Calculated properties

| compound | space group | case | theory | remark | result |
|---|---|---|---|---|---|
| InGaZnO4 in the amorphous phase | - | O atom (neighbours Ga at 1.89 Å (which has 4 O), Zn at 2.04 Å (4 O), In at 2.19 Å (5 O), In at 2.36 Å (6 O)), defect-free, quenched sample 1 | r2SCAN ΔSCF | not checked against measurements; a learned potential made the glass | core-level O 1s binding-energy shift (relative to its element's mean in the defect-free film) 0.30 eV |
| β-Ga2O3 | - | Cd substitutional on Ga (Cd_{Ga}), charge -1, on the Ga site with 6 O at 1.94 to 2.07 Å, atom: O with 2 Ga at 1.80 Å and 1 Cd at 2.14 Å, 2.1 Å from the defect | HSE06 ΔSCF on r2SCAN geometries | such values missed their lab check | core-level O 1s binding-energy shift (relative to the same site in the perfect crystal) -0.96 eV; core-level O 1s binding-energy shift (relative to the mean over O's sites in the perfect crystal) -0.83 eV |
| low quartz (SiO2) | - | Te substitutional on O (Te_{O}), charge 0, atom: O with 2 Si at 1.61 to 1.63 Å, 3.5 Å from the defect | r2SCAN ΔSCF | such values missed their lab check | core-level O 1s binding-energy shift (relative to the perfect crystal) -0.05 eV; initial-state part of the O 1s shift (relative to the perfect crystal) 0.19 eV; final-state (screening) part of the O 1s shift (relative to the perfect crystal) -0.24 eV |
| H-terminated Si(111) (one H per top-layer Si atom) | - | O atom (in Cl2HMoO2; bonded to Mo) of reacted MoO2Cl2 (split into Cl2MoO (on H and Si) and O (on Si)), coverage 0.87 per nm² | r2SCAN ΔSCF on r2SCAN+rVV10 geometries | not checked against measurements; other products may be lower; less sure, as electrons probably drifted into a level that the hole pulls down | core-level O 1s binding-energy shift (relative to O bonded to Mo in gaseous MoO2Cl2) -2.70 eV; final-state (screening) part of the O 1s shift (relative to O bonded to Mo in gaseous MoO2Cl2) -2.02 eV |
| clean NiSi(010) slab (Miller indices referred to the Pnma cell with b shortest) | - | O atom (bonded to Ru, and to Ni of the surface) of intact adsorbed RuO4, coverage 0.89 per nm² | RPBE ΔSCF on r2SCAN+rVV10 geometries | not checked against measurements; the thin slab distorts; the surface is metastable, as it has a lower form; partly dissociated, with a bond stretched by over 18%; at best metastable, as a reacted form is lower | core-level O 1s binding-energy shift (relative to O bonded to Ru in gaseous RuO4, after adding the adsorbate-free surface's work function) -5.37 eV |
| layer of (001)-oriented m-HfO2 with an amorphous SiO2 underlayer | - | O atom (bonded to 1 Si at 1.57 Å and 1 Hf at 1.94 Å with an angle of 162°; 2.8 Å from the defect's centre; 0.7 Å into the amorphous SiO2 from the interface) at an O vacancy (charge 0; 1.8 Å into the monoclinic HfO2 from the interface) in a stack | r2SCAN ΔSCF on HSE06 geometries | atoms' shifts narrowly missed their lab check; one small model of the interface | core-level O 1s binding-energy shift (relative to the same atom without the defect) -0.07 eV |
| SiO2 on 4H-SiC(0001) and (000-1) | - | O atom (bonded to 2 Si at 1.62 to 1.63 Å with an angle of 147°; 3.2 Å from the defect's centre; 3.8 Å into the amorphous SiO2 from the interface at the Si face (0001) of 4H-SiC) at a Si dangling bond (backed by three O) (charge 0; spin moment 1 μB; 4.6 Å into the amorphous SiO2 from the interface at the Si face (0001) of 4H-SiC) in a stack | HSE06 ΔSCF | atoms' shifts narrowly missed their lab check; one small model of the interface; the mean of any spin-split line | core-level O 1s binding-energy shift (relative to the mean line inside the amorphous SiO2 without the defect) -0.16 eV |
| amorphous Ga-Zn oxide (Ga:Zn = 1:5) | - | O atom (neighbours Zn at 1.93 Å (which has 4 O), Zn at 1.94 Å (4 O), Zn at 1.96 Å (4 O), Zn at 2.06 Å (5 O); 3.55 Å from the defect) at an O vacancy (charge 0; the missing O was bonded to 4 Zn; nearest metals Zn at 1.5 Å, Zn at 1.6 Å, Zn at 2.3 Å, Zn at 2.4 Å and Zn at 3.6 Å) | LAK ΔSCF on r2SCAN geometries | not checked against measurements; a learned potential made the glass | core-level O 1s binding-energy shift (relative to its element's mean in the defect-free film) -0.51 eV |
| hexagonal La2O3 | P-3m1, #164 | pair made of a H interstitial and the O self-interstitial (H_{i}–O_{i}), charge +1, on the O site with 6 La at 2.73 Å, atom: O with 1 H at 0.98 Å, 6 La at 2.74 to 2.99 Å and 1 O at 3.40 Å, 1.0 Å from the defect | HSE06 ΔSCF on r2SCAN geometries | such values missed their lab check | core-level O 1s binding-energy shift (relative to the same site in the perfect crystal) 3.00 eV; core-level O 1s binding-energy shift (relative to the mean over O's sites in the perfect crystal) 2.74 eV |
| In-Ga-Zn oxide (amorphous, 5:1:3 metal atomic ratio) | - | O atom (neighbours In at 2.11 Å (which has 5 O), In at 2.15 Å (6 O), In at 2.31 Å (6 O)), defect-free, quenched sample 1 | LAK ΔSCF on r2SCAN geometries | not checked against measurements; a learned potential made the glass | core-level O 1s binding-energy shift (relative to its element's mean in the defect-free film) -0.53 eV |
| amorphous ZrO2/amorphous Al2O3 heterostructure | - | O atom (bonded to 3 Zr at 2.08 to 2.25 Å; 5.2 Å from the defect's centre; 4.4 Å into the amorphous ZrO2 from the interface) at an O vacancy (charge +2; 1.7 Å into the amorphous ZrO2 from the interface) in a stack | HSE06 ΔSCF | atoms' shifts narrowly missed their lab check; one small model of the interface; includes a wider rearrangement of the stack | core-level O 1s binding-energy shift (relative to the same atom without the defect) 0.88 eV |
| α-aluminium oxide | - | Bi substituting for Al, charge -2, atom: O with 3 Al at 1.81 to 1.91 Å, 1 Bi at 2.15 Å and 1 O at 2.28 Å, 2.2 Å from the defect | PBEsol ΔSCF on r2SCAN geometries | such values missed their lab check | core-level O 1s binding-energy shift (relative to the perfect crystal) -1.43 eV |